[HISS] Hf6Fe5Ni in Immm, #71, (001) facet, d_slab = 6.6 Å: electronic DOS in a window of about ±0.2 eV centered on the Fermi energy = 0.389 states/eV per atom, spin polarization ratio near the Fermi energy = 4.61 %, max. atomic spin moment m_s = 2.641 Bohr magnetons
[r2SCAN+rVV10] Ti2PdNi2 in P4/mbm: electronic DOS in a window of about ±0.2 eV centered on the Fermi energy = 0.528 states/eV per atom
[HSE06 hybrid DFT] MgZrCo2 in Fm-3m, #225, (110) facet, d_slab = 6.5 Å: electronic DOS in a window of about ±0.2 eV centered on the Fermi energy = 0.635 states/eV per atom
[OFR2] ScZrZn2 in Fm-3m, (110) surface, 4.7 Å film (remark: doubtful): electronic DOS in a window of about ±0.2 eV centered on the Fermi energy = 1.401 states/eV per atom
[DFT-LDA] η-TiNi3, (0001) facet, d_slab = 18.5 Å: electronic DOS in a window of about ±0.2 eV centered on the Fermi energy = 0.407 states/eV per atom
[GGA-PBEsol] TaCo2NiSi5 in P3m1, #156: electronic DOS in a window of about ±0.2 eV centered on the Fermi energy = 0.215 states/eV per atom, polycrystalline shear modulus in the Voigt-Reuss-Hill approximation = 75.32 GPa, E_VRH = 199.6 GPa, stiffness matrix element C11 = 312.2 GPa, stiffness matrix element C12 = 126.1 GPa, stiffness matrix element C13 = 132.5 GPa
[r2SCAN+SOC] Hf2Mo3Si4 in P21/c, #14, (100) facet, d_slab = 12.5 Å: electronic DOS in a window of about ±0.2 eV centered on the Fermi energy = 0.555 states/eV per atom
[HSE06 hybrid DFT] LaTeSe2O in P4/nmm, #129, (100) facet, d_slab = 8.2 Å: electronic DOS in a window of about ±0.2 eV centered on the Fermi energy = 0.260 states/eV per atom
[GGA-PBEsol] Zr3Sn in Pm-3m, #221, (111) facet, d_slab = 15.3 Å: electronic DOS in a window of about ±0.2 eV centered on the Fermi energy = 1.211 states/eV per atom
[HSE06 hybrid DFT] CaIrP, thin (100)-oriented layer, approximately 8 Å thick, indexed in the ordered unit cell, with Ba on the outermost Ca sites: electronic DOS in a window of about ±0.2 eV centered on the Fermi energy = 0.326 states/eV per atom, spin polarization ratio near the Fermi energy = 26.72 %, max. atomic spin moment m_s = 0.105 Bohr magnetons
[GGA-PBEsol] V4Mo in R-3m, #166, (0001) facet, d_slab = 4.3 Å: electronic DOS in a window of about ±0.2 eV centered on the Fermi energy = 1.193 states/eV per atom
[rVV10] TiTe2 in R-3m, #166, two-dimensional (2D) nanosheet, 2-layer slab: electronic DOS in a window of about ±0.2 eV centered on the Fermi energy = 0.496 states/eV per atom